When undoped SiO2 (quartz, P3121) is measured, the band gap is 9.0 eV (approximate). With HSE06@PBE, we obtain for a neutral O interstitial in SiO2 (P3121) (27-atom cell) a calculated widest gap near the Fermi level of 7.335 eV and a calculated gap between filled and empty levels of 7.335 eV.
Calculations on a (0001)-oriented hexagonal CrSn2 surface (P6222) (film 7.4 angstroms in thickness) with PBEsol yield a surface energy of 0.59 J/m2.
With PBE, we obtain for orthorhombic Mo4IrPt3 (Pmm2) (remark: doubtful: it includes the strain energy of another functional's geometry) a formation energy of -0.31 eV/atom.
With PBEsol, we obtain for Ca2Ti3O8 (C2/m) a formation energy of -3.22 eV/atom.
Calculations on a (111)-oriented cubic LaIn3 surface (Pm-3m) (film 8.3 angstroms in thickness) with PBE yield a mean distance to the nearest neighbour of 3.274 Å, a distance between the film's outermost nuclei of 5.497 Å and a shortest distance between two atoms of 3.191 Å.
With PBEsol, we obtain for tetragonal Mn2CoNi (P4/mmm) a lattice constant a of 2.856 Å, a lattice constant c of 5.652 Å, a density of 8.195 g/cm³, a mean distance to the nearest neighbour of 2.458 Å and a shortest distance between two atoms of 2.451 Å.
Calculations on the (11-20) surface of TaNbC2 (P-6m2) (7.4 Å film) with r²SCAN yield a surface energy of 2.47 J/m2.
With PBEsol, we obtain for a (11-20)-oriented trigonal CdHgSe2 surface (P3m1) (film 8.7 angstroms in thickness) a surface energy of 0.23 J/m2.
Calculations on the (0001) surface of ilmenite-type LiNbO3 (R-3) (18.9 Å film) with r²SCAN+rVV10 yield a surface energy of 0.48 J/m2.
With Stillinger-Weber (force field), we obtain for Zn3SSeTe (Cm) a shear modulus (Hill average) of 34.39 GPa and a Young's modulus (Hill average) of 90.49 GPa.
With r²SCAN, we obtain for Fe substituting for Mn in Li2MgMn3O8 (R-3m) (1 in 6) a net spin moment of the cell of 19 μB and a largest spin moment on one atom of 3.168 μB.
Calculations on vanadium replacing hafnium (next to 5 S and 1 Se) in a sheet of Hf3S4Se2 (1 in every 9 substituted) with PBEsol (remark: doubtful: the moment doesn't fit the electron count, so bands are partly filled on this k-mesh) yield a net spin moment of the cell of 1.5 μB and a largest spin moment on one atom of 1.149 μB.
With r²SCAN, we obtain for rhombohedral CdGeSe2 (R3m) (remark: doubtful: the gap is so narrow that the bands may be inverted) an electron effective mass of 0.33 m_e.
Calculations on a (100) thin film of iridium(IV) oxide (IrO2) (~11 Å thick, outermost O replaced by Se) with PBE yield a density of states within about 0.2 eV of the Fermi level of 0.686 states/eV per atom.
With vdW-DF-C09, we obtain for the (11-20) surface of nickeline (NiAs) (P63/mmc) (5.4 Å film) a density of states within about 0.4 eV of the Fermi level of 0.651 states/eV per atom.
With PET-MAD-S 1.6 (machine-learned potential), we obtain for tetragonal LaB5C (P4mm) a lowest optical phonon at the zone centre (negative if imaginary) of 154.3 cm⁻¹.
Calculations on a (111)-oriented cubic Fe3Ge surface (Pm-3m) (film 4.2 angstroms in thickness) with PBE yield a density of states within about 0.2 eV of the Fermi level of 1.097 states/eV per atom, a spin polarisation near the Fermi level of -62.00 % and a largest spin moment on one atom of 2.362 μB.
Calculations on a neutral tantalum-on-niobium antisite (site 2 of 2) in hexagonal TaNb3C4 (P-6m2) (32 atoms per supercell) with PBE yield a density of states within about 0.4 eV of the Fermi level of 0.403 states/eV per atom.
With PBE, we obtain for a neutral Li interstitial in Ti3N2O3 (Cmcm) (48-atom cell, from the pure elements) (remark: doubtful: it includes the strain energy of another functional's geometry) a formation energy of -1.36 eV.
Calculations on a (100)-oriented orthorhombic InB2Sb3 surface (Imm2) (film 5.9 angstroms in thickness) with PBE yield a work function of 4.77 eV.
With PET-MAD-S 1.6 (machine-learned potential), we obtain for monoclinic CuAl5 (P2/m) a bulk modulus of 94 GPa.
With PBEsol, we obtain for the (11-20) surface of Al3PAs2 (P3m1) (9.9 Å film) a mean distance to the nearest neighbour of 2.395 Å, a distance between the film's outermost nuclei of 8.512 Å and a shortest distance between two atoms of 2.322 Å.
Calculations on a (001)-oriented monoclinic PdNiSi2 surface (P21/m) (film 5.8 angstroms in thickness) with r²SCAN yield a calculated band gap of 0.00 eV.
With vdW-DF-cx, we obtain for an isolated sheet of trigonal HfSeTe (P3m1) (1L nanosheet) a density of states within about 0.2 eV of the Fermi level of 0.199 states/eV per atom.
Calculations on the (001) surface of Li4RhH4 (I4/m) (4.0 Å film) with PBEsol yield a surface energy of 0.70 J/m2.
Calculations on ZrTiSi2 (Pmn21) (under -3% of biaxial strain in the (001) plane (on the ordered crystal's own axes)) with rSCAN yield a density of states within about 0.4 eV of the Fermi level of 0.328 states/eV per atom.
With PET-OMat-S (machine-learned potential), we obtain for trigonal TiV2Fe3 (P-3m1) a bulk modulus of 188 GPa.
Calculations on the neutral tin vacancy in cubic SnSi7 (P-43m) (32 atoms per supercell) with r²SCAN yield a mean outward shift of the defect site's first shell of neighbours of -0.238 Å and a largest shift of a host atom of 0.238 Å.
Calculations on tetragonal SiGeC2 (P-4m2) with PBE yield an elastic Debye temperature of 876.5 K.
Calculations on the neutral oxygen interstitial in B1 tantalum(IV) carbide (32 atoms per supercell) with r²SCAN yield a density of states within about 0.4 eV of the Fermi level of 0.280 states/eV per atom.
Calculations on the (11-20) surface of SrHfSbBi (R3m) (6.4 Å film) with PBEsol yield a mean distance to the nearest neighbour of 2.965 Å, a distance between the film's outermost nuclei of 5.005 Å and a shortest distance between two atoms of 2.849 Å.
Calculations on the (001) surface of ThGe2 (Cmcm) (4.0 Å film) with PBEsol yield a work function of 3.77 eV.